Within DFT (PBEsol), rhombohedral MgCu2Zn4 (space group R-3m) is found to have a lowest optical phonon at the zone centre (negative if imaginary) of 61.32 cm⁻¹.
Within PET-MAD-S 1.6 (machine-learned potential), tetragonal Zr2AuZn (space group P4/mmm) is found to have a lowest optical phonon at the zone centre (negative if imaginary) of 87.63 cm⁻¹.